First-principles data

At the HSE06 hybrid DFT level, Sr2BN2F in Pnma shows a theoretical band gap of 3.74 eV.

At the HSE06 hybrid DFT level, Ca4MgNi3Si8O24 in C2 shows a theoretical band gap of 6.04 eV.

According to HSE06 hybrid DFT, SbSe2 in R-3m has a theoretical band gap of 0.00 eV.

According to HSE06 hybrid DFT, ordered Mg0.5Zn0.5SiO3 in Pbca has a theoretical band gap of 5.94 eV.